DFT results

Calculations on a freestanding sheet of SnPtSe4 [P2/m, No. 10] (2L) with PBE+D3(BJ) yield an ionization energy of 5.29 eV.